DFT results

We ran r2SCAN on Cu2Ru5NbTa6 [Pm, No. 6] and found that its density of states within about 0.4 eV of the Fermi level is 0.575 states/eV per atom. When nitrogen on the carbon site (NC) in PbGeCSi [R3m, No. 160] (25% N doping) is calculated with PBE, the density of states within about 0.4 eV of the Fermi level is 0.166 states/eV per atom. We ran rSCAN on cubic perovskite Rh3ScB and found that its density of states within about 0.4 eV of the Fermi level is 0.512 states/eV per atom. When a neutral arsenic-on-gallium antisite defect (AsGa) (site 1 of 2) in AlGa3N2As2 [Cmm2, No. 35] (32 atoms per supercell) is calculated with PBEsol, the density of states within about 0.4 eV of the Fermi level is 0.099 states/eV per atom. We ran PBE+D3(BJ) on a neutral C-on-Ge antisite in Si2CGe [R3m] (28-atom cell) and found that its density of states within about 0.4 eV of the Fermi level is 0.155 states/eV per atom. We ran PBEsol on molybdenum on the niobium site (MoNb) in ordered Ta0.5Nb0.5C [C2/m, No. 12] (25% Mo doping) and found that its density of states within about 0.4 eV of the Fermi level is 0.321 states/eV per atom. When GaAl3 [Cmmm] is calculated with PBE+D3(BJ), the density of states within about 0.4 eV of the Fermi level is 0.390 states/eV per atom. When bromine on the selenium site (BrSe) in WNbS2Se2 [P-6m2, No. 187] (25% Br doping) is calculated with PBE+D3(BJ), the density of states within about 0.4 eV of the Fermi level is 0.233 states/eV per atom.